Computed values

Crystal	Symmetry	System	Theory	Mean distance to the nearest neighbour [Å]	Distance between the film's outermost nuclei [Å]	Shortest distance between two atoms [Å]
tetragonal Al2AgCo	No. 123	(110) slab, 4.0 Å thick film	DFT-PBEsol	2.504	2.135	2.405
orthorhombic NiCoFe	No. 44	(100) slab, 3.6 Å thick film	DFT (LDA)	2.289	2.277	2.186